Simulation summary

Within DFT (r2SCAN), Cu3TeS2 [C2/m] is found to have a bare conduction-electron plasma energy Ep of 2.65 eV, a minimum principal-axis bare plasma energy ħω_p,min of 2.11 eV, a ħω of the lowest plasmon of 18.10 eV, a plasmonic FOM (−Re ε/Im ε) at 633 nm of 0.22, a solar energy absorption of an opaque layer of 51 % and a luminous transmittance of a 10 nm thick film of 52 %.